Calculations on an O atom (bonded to 4 Ga; 3.39 Å from the defect) at interstitial H (charge +1; as a hydroxyl; nearest metals Ga at 2.5 Å, Ga at 2.7 Å, Ga at 2.8 Å, Ga at 2.8 Å and Ga at 2.8 Å) in glassy Ga₂O₃ with r2SCAN (remark: not checked against measurements; a learned potential made the glass; without the cell's charged background, about 0.2 eV higher per unit of positive charge; with the core hole its sign may differ) yield an initial-state O 1s binding-energy shift (relative to its element's mean in the defect-free film) of 0.07 eV and an initial-state O 1s binding-energy shift (relative to the same atom without the defect) of 0.38 eV.